DFT results

When Cu on Zn's site next to interstitial H in wurtzite ZnO (P63mc) (charge +1, spin 1/2, about Cs symmetry, nucleus: Zn with 4 O at 1.97 to 2.02 Å, 3.56 Å from the atom with the most spin) is calculated with HSE06, the quadrupole coupling eQVzz/h of ⁶⁷Zn is 6.55 MHz, the field-gradient asymmetry η is 0.63, the net spin on the atom (in its Voronoi cell) is 0.004 electrons, the net p spin on the atom (in its PAW sphere) is 0.002 electrons and the net d spin on the atom (in its PAW sphere) is 0.002 electrons.